Calculated properties

Q: What does MACE-MPA-0 (machine-learned potential) give for O₆Pb₂PtZn (space group R3, #146) (47% unlike-species pairs, R3 ordering)?
A: The V/N is 14.8 Å³/atom.